Crystal	Symmetry	System	Method	Remark	Valence band maximum below the vacuum level [eV]	experiment
Sb8Te7S5	-	sheet	PBE0@PBE	doubtful	5.7	-
(10-10) 2H-Si0.5Ge0.5 surface	-	10.2-Å-thick slab passivated with hydrogen	optB88-vdW	-	4.7	-
alpha-molybdenum ditelluride	-	nanosheet, 3L	rev-vdW-DF2	-	5.0	MoTe2 (P63/mmc): ionisation energy = 4.9 eV ((0001) face, photoemission)
(100) GeSc2SeTe3 surface	No. 44	t_film = 14.5 Å	PBE	-	4.8	-
(11-20) ordered Zn0.5Cd0.5Se surface	No. 160	t_film = 8.3 Å	PBEsol	-	5.7	-
In3TeSeS	Cm	sheet, 2 layers	PBE+D3(BJ)	-	5.4	-
ordered Sb2S1.5Te1.5	-	neutral missing tellurium atom (VTe) (site 2 of 3) in a sheet, supercell size: 20 atoms	r²SCAN	doubtful	4.7	-
(001) cristobalite-type germania surface	No. 92	t_film = 5.4 Å	PBEsol	-	8.1	-
Al3P2As	P3m1	(11-20) surface, 5.9 Å film	HSE06@PBE	-	5.9	-
CaH2	Fm-3m	(110) surface, 11.4 Å film	HSE06	-	3.4	-
Ge4H	-	nanosheet, outermost H replaced by F	PBE	-	7.0	-
WSeTe	No. 164	nanosheet, 3L	LDA	doubtful	4.3	-
(10-10) Rb2LiRhCl6 surface	No. 164	t_film = 6.0 Å	PBE0@PBE	-	6.7	-
(110) zinc-blende cadmium sulphide surface	-	t_film = 12.5 Å	PBE	-	6.0	CdS (phase not stated): ionisation energy = 6.7 eV (single crystal, (110) face, 1x1 surface)
(010) ordered PbZr0.5Ti0.5O3 surface	No. 38	t_film = 12.0 Å	LDA	-	5.8	-
SnSSe	No. 8	nanosheet, 2L	HSE06	doubtful	6.5	-
(11-20) MgZn2S3 surface	No. 156	t_film = 7.7 Å	PBEsol	-	6.1	-
(10-10) wurtzite zinc(II) selenide surface	No. 186	t_film = 13.8 Å	PBE+D3(BJ)	-	5.6	ZnSe (phase not stated): ionisation energy = 6.82 eV (photothreshold)
(11-20) B2NP surface	No. 156	t_film = 8.6 Å	PBEsol	-	4.7	-
gallium(III) phosphide (GaP)	-	film, in (10-10) orientation,, ca. 10 Å thick, outermost phosphorus exchanged for arsenic	AM05	-	4.7	-
rock-salt CsCl	Fm-3m	(110) surface, 22.5 Å film	HSE06+D3(BJ)	-	6.4	CsCl (Pm-3m): ionisation energy = 7.71 eV (photoelectric threshold)
r-boron nitride	No. 160	nanosheet, 4L	LDA	doubtful	6.1	-
sodium iodide (NaI)	-	film, in (110) orientation,, ca. 11 Å thick, outermost sodium exchanged for silver	PBEsol+D3(BJ)	-	6.2	-
BiSb3Te6	No. 8	nanosheet, 1 ML	PBE+D3(BJ)	-	5.0	-